compound & space group & case & functional & result \\
\hline
HfNbZn2 & Fm-3m & - & DFT-PBEsol & density of electronic states g(E) within roughly 0.2 eV on either side of the Fermi level 1.045 states/eV per atom; mean carrier speed at the Fermi energy 2.469 10⁵ m/s; unscreened plasma energy averaged over polarisation directions 3.695 eV; orientationally averaged ρλ figure of merit 10.58 10⁻¹⁶ Ω m² \\
Ti2ZrVGe2 & P-4m2 & -0.5% biaxial strain in the (001) plane & HSEsol & lowest zone-centre optic mode frequency (negative when imaginary) 118.5 1/cm \\